Compound, Space group, observed, Method, Remark, Formation energy per atom [eV atom⁻¹]
Ga2Al3As2SbP2, Cm, -, rSCAN, doubtful: it includes the strain energy of another functional's geometry, -0.5
Sn3CGe2, P3m1, -, PET-MAD-S 1.6 (machine-learned potential), -, 0.5
scheelite-type lead tungsten oxide, -, formation enthalpy -1121 kJ/mol (tetragonal), r²SCAN, doubtful: it includes the strain energy of another functional's geometry, -2.1
Hf2Zr2SiGe3O16, P-4m2, -, GGA-PBEsol, -, -2.8
Li2NbBiO6, R3, -, GGA-PBE, -, -1.8
monoclinic GeSi2N4, "P21/m, #11", -, PET-MAD-S 1.6+D3(BJ) (machine-learned potential), -, -1.0
monoclinic NbTaO5, "C2/m, #12", -, GGA-PBEsol, -, -2.8
keatite (silicon(IV) oxide), -, SiO2 (α): formation enthalpy -910.86 kJ/mol (298 K), WC, doubtful: it includes the strain energy of another functional's geometry, -2.8